First-principles data

Formula & Symmetry & System & Method & Remark & Result \\
\hline
As2GaIn2Sb & No. 25 & neutral As-site vacancy (VAs) (site 1 of 4), relative to the pure elements, supercell of 24 atoms & HSE06 & doubtful: it includes the strain energy of another functional's geometry & defect formation enthalpy ΔH_f 2.81 eV \\
CaLa2Mg & No. 123 & - & GGA-PBEsol & - & volume 33.6 Å^3/atom \\
AlAs2In2N(11-20) & No. 156 & 3.9 Å thick & SG4 & - & calculated E_g^dir 1.662 eV \\
CaBSi & P-6m2 & C substituting for B, 8.33% C & rev-vdW-DF2 & - & DOS within ~0.4 eV of E_F 0.310 states/eV per atom \\
AgCu2Li10Zn & No. 5 & - & HSE06 & - & volume 16.0 Å^3/atom \\
Cr4MoPt & No. 216 & neutral Mo-on-Pt antisite defect (MoPt), supercell size: 24 atoms & HSE06 & - & DOS within ~0.4 eV of E_F 0.708 states/eV per atom \\
LaPtBi (lanthanum platinum bismuthide) & No. 186 & neutral Pt-site vacancy (VPt), relative to the pure elements, supercell of 54 atoms & GGA-PBEsol & - & defect formation enthalpy ΔH_f 1.13 eV \\
Hf2N3Ti & No. 11 & C-for-N substitution (CN) (next to 5 Hf and 1 Ti), 1 of 12 replaced & GGA-PBEsol & doubtful: two programs disagree under PBEsol & substitutional energy 1.55 eV \\
Co8MgY3 & No. 160 & - & GGA-PBEsol & - & lattice parameter a 4.933 angstrom; cell length c 24.26 angstrom \\
Ta2W2Mo & R-3m & - & r²SCAN & - & DOS within ~0.2 eV of E_F 0.515 states/eV per atom \\
Co2Fe7(0001) & No. 164 & 7.3 Å thick & vdW-DF2 & - & DOS within ~0.2 eV of E_F 0.928 states/eV per atom; spin polarization near the Fermi level -64.35 %; highest spin magnetic moment among all atomic sites 2.975 μB \\
Pt2RhTi3 & - & thin film exposing the (110) face, ~8 Å slab cut parallel to {110} of the tetragonal parent structure, with Ni occupying the outermost Pt sites & GGA-PBEsol & - & work function Φ 4.13 eV \\
Ag3Pt13 & No. 187 & neutral Ag-site vacancy (VAg) (site 1 of 2), supercell size: 48 atoms & r²SCAN+rVV10+SOC & - & DOS within ~0.4 eV of E_F 1.016 states/eV per atom \\
PuBr3 (plutonium tribromide) & No. 176 & - & r²SCAN & doubtful & DOS within ~0.4 eV of E_F 0.781 states/eV per atom; spin polarization near the Fermi level 100 % \\
S2SeTeZn4 & No. 156 & neutral Zn-on-Te antisite defect (ZnTe) (site 1 of 2), supercell size: 48 atoms & r²SCAN & - & mean radial displacement of the defect's first coordination shell (positive outward) -0.138 angstrom; max. displacement of host atoms 0.291 angstrom \\
Hf3S9SeZr2 & No. 156 & neutral Se interstitial (Se_i), relative to the pure elements, supercell of 45 atoms & r²SCAN+D3(BJ) & - & defect formation enthalpy ΔH_f 1.67 eV \\
FeB-type TiSi & Pnma & Ag substituting for Si, 1 in 16 & HSE06 & - & DOS within ~0.4 eV of E_F 0.367 states/eV per atom \\
ScAlO3 perovskite & Pnma & Ca substituting for Sc, 1 in 8 & HSE06 & - & calculated widest band gap in the vicinity of the Fermi level 6.060 eV; calculated E_LUMO − E_HOMO 0.000 eV; total spin magnetic moment of the cell 1 μB; highest spin magnetic moment among all atomic sites 0.112 μB \\
Cs3H2F & P-3m1 & neutral Cs vacancy (next to 6 H), 24-atom cell & r²SCAN & - & mean radial displacement of the defect's first coordination shell (positive outward) 0.205 angstrom; max. displacement of host atoms 0.212 angstrom \\
Pd2AsTe & - & (11-20) film, about 8 Å thick, with Se for the outermost Te & HSE12s & - & calculated E_gap 0.00 eV \\
Ag2InSc & No. 225 & neutral In-on-Ag antisite defect (InAg), supercell size: 64 atoms & SG4 & doubtful & DOS within ~0.4 eV of E_F 0.419 states/eV per atom \\
Y3Si4 & Cmcm & Ga substituting for Si (next to 3 Si and 6 Y), 12.5% Ga & r²SCAN & - & DOS within ~0.4 eV of E_F 0.418 states/eV per atom \\
Ca2PdPt3Si4 & No. 21 & Sb-for-Si substitution (SbSi) (site 2 of 3), 1 of 12 replaced & r²SCAN+SOC & - & DOS within ~0.4 eV of E_F 0.408 states/eV per atom \\
CrPd2Au6 & C2/m & - & r²SCAN & not the ground state & volume 16.7 Å^3/atom \\